DFT results

[PET-MAD-S 1.6 (machine-learned potential)] AgCuAl2Se4 (Amm2): bulk modulus K = 62 GPa
[PBEsol+SOC] Ba2RhNi2 (R-3m), (10-10) slab, slab thickness = 3.7 Å (remark: doubtful: a label or description may not fit the structure that was computed): surface energy per unit area = 0.72 J m⁻²